Ru(0001) with hcp-site O at one-quarter-monolayer coverage in a (2×2) arrangement, band of the bend of CH bonded to two C and Pt (mixed with the rock of CH3 bonded to Pt; the 5th highest in wavenumber of 5 such; 3 modes per cell) at the reacting site after the step Pt(MeCp)Me3 → C9H15Pt* + H* (Pt(MeCp)Me3 dissociates at a C-H bond of the ring's methyl), lateral cell size 1.0 nm² by r²SCAN+rVV10 (remark: not checked against measurements; the product may have lower forms) → absolute IR intensity A per cell (E-field perpendicular to the surface) 17 km/mol
wurtzite AlN (space group P63mc), Be on Al's site next to O on N's site, charge 0, Cs symmetry, atom: the defect's Be, with 3 N as neighbours by DFT-r2SCAN → highest single-atom vibrational wavenumber with all other atoms frozen 655 cm^-1, middle principal Einstein frequency of the atom with the rest of the lattice held fixed 642 cm^-1, lowest principal Einstein frequency of the atom with the rest of the lattice held fixed 479 cm^-1
cubic IrAl (space group Pm-3m, cubic), vacancy-mediated Mn diffusion, substitutional on the Ir site, paired with V_Ir by optB86b-vdW on r²SCAN geometries (remark: the same calculation in r2SCAN missed its lab check; may not be converged with the cell's size; an upper bound) → Q at fixed vacancy concentration 4.58 eV
a-Ga-Zn-O (cation ratio Ga:Zn = 1:2), Zn atom (bonded to 4 O; to 5 O without the defect; 2.70 Å from the defect) at interstitial H (charge -1; as a hydroxyl; nearest metals Zn at 2.2 Å, Zn at 2.4 Å, Zn at 2.4 Å, Zn at 2.4 Å and Zn at 2.7 Å) by DFT-r2SCAN (remark: such values missed their lab check; a learned potential made the glass; metals trap two of the electrons, and in HSE06 such forms are almost never as stable as charge +1; includes a lasting rearrangement of the glass) → ⁶⁷Zn NQCC (C_Q) -16.7 MHz, ηQ 0.24
hexagonal TaSi2 (space group P6_222, hexagonal), isolated [0001] nanowire with a diameter of 0.47 nm, made, 8-atom Ta3Si5 repeat unit by DFT-r2SCAN → fractional coordination loss 1 − ⟨Z⟩/Z_bulk of the ideal cut (neighbors within 3.13 Å) 57 %, undercoordinated atom fraction (as cut, before relaxation) 100 %
amorphous In-Ga-Zn oxide (In:Ga:Zn = 3:2:1), O atom (bonded to 3 In; 3.24 Å from the defect) at interstitial H (charge -1; as a hydroxyl; nearest metals Ga at 2.6 Å, Ga at 2.6 Å, In at 2.6 Å, Ga at 2.6 Å and In at 2.7 Å) by HSE06 on r²SCAN geometries (remark: such values missed their lab check; a learned potential made the glass; it may ionize in a larger cell; metals trap two of the electrons, and in HSE06 such forms are almost never as stable as charge +1) → ¹⁷O NMR quadrupolar coupling parameter C_Q 4.54 MHz
ferroelectric orthorhombic (Pca2_1) Hf0.5Zr0.5O2(111) sandwiched between short-circuited Rh(111) electrodes, 6 cation planes thick, ordered alloy, fcc Rh strained to fit the film, abrupt single-domain model, polarization counted from cubic fluorite, with 1/2 F added for each outermost cation at its top interface by RPBE on r²SCAN+rVV10 geometries (remark: not checked against measurements; rough, as the potential in the film isn't linear; such voltages were far off in lab checks, mostly with the wrong sign) → built-in bias Vbi (TE minus BE electron barrier, D = 0) 0.06 V
Ta2AlC (space group P63/mmc), Li migration by the vacancy mechanism, on Al's site, paired with a vacancy of Al by optB86b-vdW on r²SCAN geometries (remark: the same calculation in r2SCAN missed its lab check) → Q at fixed vacancy concentration 0.96 eV
H_i in a-Ga2O3, sample #5, 180 atoms by HISS + transition-state theory with r²SCAN prefactors (remark: a learned potential made the glass; the activation energy is too high, to judge by measurements) → activation energy of the defect diffusion coefficient, charge +1, 100–400 °C 1.33 eV, log10 of the Arrhenius prefactor of the diffusivity in cm²/s for charge +1 between 100 and 400 °C -1.6
an O vacancy holding one H in amorphous In-Ga-Sn oxide (In:Ga:Sn = 4:1:1), charge 0, with H bonded to In at 2.01 Å, In at 2.09 Å, In at 2.37 Å, and 2.60 Å from the nearest O by DFT-r2SCAN (remark: a learned potential made the glass) → Bader charge on H -0.47 e
4H-SiC, Au interstitial defect (Au_i), 4H polytype, charge 0, spin 1/2, about C1 symmetry, nucleus: Au with 3 C at 1.98 to 2.41 Å and 4 Si at 2.15 to 2.58 Å, part of the defect, 2.15 Å from the atom with the most spin by DFT-HSE06 (remark: transition-metal guests' couplings missed their lab check; this charge is never the stable one) → principal component of the ¹⁹⁷Au HFC tensor with the smallest absolute value -0.37 MHz, intermediate-magnitude principal value of the ¹⁹⁷Au hyperfine tensor -0.92 MHz, ¹⁹⁷Au principal hyperfine coupling constant of largest magnitude 4.37 MHz, core-polarization contribution to the isotropic ¹⁹⁷Au hyperfine coupling 0.14 MHz
amorphous HfO2 surface with an F coverage of 6.7 nm⁻², ligand transfer F* + BBr3 → Br* + BFBr2, which hands Br to a top Hf atom (originally bonded to 5 F and 1 O), lateral cell area of 1.19 nm² by r²SCAN+rVV10 (remark: not checked against measurements; one patch of a glass that a learned potential made; the surface is metastable, as it has a lower form) → most strongly bound state energy found, relative to the isolated reactants -1.91 eV, reaction energy from the most strongly bound state found to the separated products 1.47 eV
Au(100) + 8.9 I/nm² (adsorbed on the bare surface), removal of one surface atom as AuI3(g), lateral cell area of 1.34 nm² by rev-vdW-DF2//r²SCAN+rVV10 (remark: not checked against measurements; a rebuilt layer, which a real surface needn't reach; an upper bound) → energy required for removal at the least strongly held site found, any ligands being taken from the surface 1.75 eV
interstitial H atom near the interface of a SiO2 layer on Si(110), host a-SiO2, depth from interface 1: 1.3 Å, bonded neighbors: 2 Si at q = +1, 1 Si at q = -1 by DFT-HSE06 (remark: one site in one model; a metastable level; its rebonding leaves an atom further out short of a bond; its depth differs with its charge; this method missed its lab check; includes rebonding) → vertical charge transition level above the Si VBM (charge 0 → +1) -0.07 eV, Franck-Condon relaxation energy in charge state +1 after the vertical transition from 0 1.09 eV, offset ΔQ of the potential energy minima in the configuration coordinate diagram, +1/0 8.1 amu^½ Å
clean Ir(111) single-crystal surface, ordered monolayer of the phosphonic acid C18H39O3P (R-PO(OH)2 → RPO3H* + ½ H2, R = octadecyl), 4.49 molecules/nm², 2 per cell by r²SCAN+rVV10 on rev-vdW-DF2 geometries (remark: not checked against measurements) → work function of the bare surface 5.64 eV
gaseous AlI, name: aluminium monoiodide by binary-encounter-Bethe (BEB) theory on G0W0 levels//ωB97X-D3(BJ) (remark: not checked against measurements) → 70 eV total electron ionisation (EI) cross-section 9.34 Å², 100 eV total electron ionisation (EI) cross-section 8.29 Å², 200 eV total electron ionisation (EI) cross-section 5.79 Å², 500 eV total electron ionisation (EI) cross-section 3.08 Å², 1000 eV total electron ionisation (EI) cross-section 1.79 Å²
amorphous In-Ga oxide (In:Ga = 1:5), O atom (bonded to 3 Ga; 2.78 Å from the defect) at an O vacancy with two H 4.2 and 7.2 Å away (charge +2; as one H on metal and a hydroxyl; the missing O was bonded to 3 Ga; the metals nearest to the vacant site are Ga at 1.9 Å, Ga at 2.2 Å, Ga at 2.3 Å, Ga at 3.0 Å and Ga at 3.0 Å) by DFT-r2SCAN (remark: not checked against measurements; a learned potential made the glass; without the cell's charged background, about 0.2 eV higher per unit of positive charge; with the core hole its sign may differ) → initial-state contribution to the O 1s binding energy shift from the average over O atoms in the defect-free film 0.60 eV, initial-state ΔBE(O 1s) vs. the same atom without the defect -0.16 eV
amorphous Ti36W24N40, melt-quenched, atoms at rest by LDA + Kubo-Greenwood on PBEsol geometries (remark: the same calculation in r2SCAN missed its lab check on glasses; its elements have begun to separate, so it may depend on the cell's size; a learned potential made the glass) → resistivity at 0 K 213 μΩ·cm
reaction TiCpCl3(g) + 1/2 H2(g) + NH3(g) → TiN(s) + CpH(g) + 3 HCl(g) by RPBE//rev-vdW-DF2 (remark: this method missed its lab check, putting depositions too far uphill) → ΔE_elec of reaction 2.17 eV, free energy of reaction, ΔGr, at 200 °C and a partial pressure of 1 bar for each gas 1.01 eV, free energy of reaction, ΔGr, at 300 °C and a partial pressure of 1 bar for each gas 0.83 eV, free energy of reaction, ΔGr, at 400 °C and a partial pressure of 1 bar for each gas 0.64 eV
hydroxylated MgO(111), with 13.1 bridging OH per nm², reaction O-H* + ZnEt2 → O-ZnEt* + C2H6 (first ligand exchange), periodic cell with a 0.91 nm² cross section by rev-vdW-DF2//r²SCAN+rVV10 (remark: r2SCAN+rVV10 missed its lab check on barriers) → activation energy from the adsorbed state 0.75 eV, relative energy of the TS (separated reactants = 0) 0.24 eV, reverse barrier from the adsorbed products 1.67 eV, effective activation barrier E_eff (maximum height of any state above any preceding state, desorption included) 0.75 eV
gaseous Co(NH2NH)(EtCp) by r²SCAN-D4//ωB97X-D3(BJ) → energy of the quartet relative to the doublet 53.9 kJ/mol
transition structure for Ir(NH2)2Cl3 formation from IrCl3 and N2H4 by gas-phase oxidative addition, triplet pathway by ωB97X-D3(BJ) → r_N–N (bond being broken) 1.86 Å, Mayer bond order for the nitrogen–nitrogen bond being cleaved 0.59, interatomic distance of the shorter forming Ir-N bond 2.01 Å, Mayer bond index of the shorter forming Ir–N bond 0.72, Ir-N distance of the longer forming bond 2.02 Å, Ir–N Mayer BO, longer forming bond 0.71
supported Rh_4 cluster on bare hex-La2O3(0001), lowest in energy among the heaped or upright isomers by r²SCAN+rVV10 → shortest Rh-Rh distance in the cluster 2.43 Å, distance to the nearest surface O atom 2.05 Å, cluster charge by Bader (QTAIM) partitioning -0.05 e, sum of the Hirshfeld spin moments of the cluster atoms 0.1 μ_B, adhesion energy from a single-point free-cluster reference at the supported geometry (positive if bound) 4.86 eV
gaseous Co(CO)(NO)(py), name: carbonyl(nitrosyl)(pyridine)cobalt by G0W0@ωB97X-D3(BJ)//ωB97X-D3(BJ) (remark: not checked against measurements; spin-contaminated) → EB of occupied level 25 (numbered from the HOMO, degenerate levels grouped) 15.3 eV, EB of occupied level 26 (numbered from the HOMO, degenerate levels grouped) 15.6 eV, EB of occupied level 27 (numbered from the HOMO, degenerate levels grouped) 15.9 eV, EB of occupied level 28 (numbered from the HOMO, degenerate levels grouped) 16.0 eV, EB of occupied level 29 (numbered from the HOMO, degenerate levels grouped) 17.1 eV, EB of occupied level 30 (numbered from the HOMO, degenerate levels grouped) 17.3 eV